Computed values

crystal	space group	case	functional	remark	e-ph resistivity at 300 K (I ∥ ab) [μΩ cm]	phonon-limited resistivity along the c axis at 300 K [μΩ cm]	electron-phonon interaction constant lambda	mean free path le of conduction electrons at 300 K [nm]
tetragonal TiV2	I4/mmm, No. 139	-	DFT (r2SCAN)	doubtful	48.00	76.78	1.297	1.376
hexagonal V2Cu3Ir3	P-6m2, No. 187	-	DFT (r2SCAN)	-	46.42	26.25	0.395	4.574
tetragonal ZrV4Mo3	P4/mmm, No. 123	-	DFT (r2SCAN)	doubtful	32.93	35.12	1.312	2.141
rhombohedral Ba2Au	R-3m, No. 166	-	DFT (r2SCAN)	-	55.18	41.94	0.376	5.337
tetragonal SrIrCoSi2	I-4m2, No. 119	-	DFT (r2SCAN)	-	22.43	12.86	0.227	12.04
tetragonal BaSrNi2Si2	P4mm, No. 99	fixed BaCaNi2Si2 cell	DFT (PBEsol)	-	31.34	96.08	0.552	4.164
tetragonal Sc3RuAg2	P4/mmm, No. 123	fixed Sc3RuPt2 cell	DFT (PBEsol)	-	13.02	10.42	0.259	8.427
rhombohedral YNiGa2	R-3m, No. 166	fixed YNiSi2 cell	DFT (PBEsol)	-	15.72	50.54	0.394	7.127